At the DFT (PBEsol) level, ScPdLiAl in F-43m (on the lattice of ScNiLiAl) shows a C44 of 81.37 GPa, a ν_H of 0.308, a longitudinal sound velocity v_l (polycrystalline) of 6.446 km/s, a transverse sound velocity v_t of the polycrystalline aggregate of 3.393 km/s and a Θ_D (elastic) of 465.3 K.
At the r2SCAN meta-GGA level, ZrTiV3Co in R3m shows a mean atomic volume of 14.9 Å³/atom.
At the PBEsol+U level, trigonal CaMnF6 in P312, No. 149 shows a wavenumber of the lowest-lying optical phonon at the Brillouin zone centre (negative if imaginary) of 68.62 1/cm.
At the PET-MAD-S 1.6 (machine-learned potential) level, BaSrCa2Zn4Ge4 in C2/m shows a mean atomic volume of 23.7 Å³/atom.
At the DFT-LDA level, orthorhombic V5Ir in Cmmm, No. 65 (8 GPa) shows an electronic density of states near the Fermi level (within about 0.2 eV) of 0.767 states/eV per atom.
At the HSE06 hybrid DFT level, tetragonal Fe7Sn in I4/mmm, No. 139 (remark: doubtful: it includes the strain energy of another functional's geometry) shows a formation energy per atom of 0.02 eV atom⁻¹.
According to PET-OMat-S (machine-learned potential), Mo3MnIr4 in Cmmm has a wavenumber of the lowest-lying optical phonon at the Brillouin zone centre (negative if imaginary) of 88.90 1/cm.
According to SevenNet-l3i5 (machine-learned potential), orthorhombic Sb4N6Se in Pnnm, No. 58 (remark: doubtful: it relaxed to a cell whose proportions differ from the given one's by over 8%) has a mean atomic volume of 22.6 Å³/atom.
According to SevenNet-l3i5 (machine-learned potential), Hf3ZrO8 in P-4m2 (-2% biaxial strain in the (001) plane) has a strain energy per atom of 15.69 meV atom⁻¹ and an avg. in-plane stress (+ = tension) of -11.15 GPa.
According to SCAN+rVV10, CdSnO2 in Pmm2 (at 8 GPa) has a CBM effective mass of 0.27 m0.
At the r2SCAN+D3(BJ) level, MoS2 in P-6m2 (remark: doubtful) shows an extinction coefficient at 589 nm of 0.637.
At the HISS level, hexagonal FeCo4Pd in P6/mmm, No. 191 shows a magnetization M of 1.82 μ_B/atom.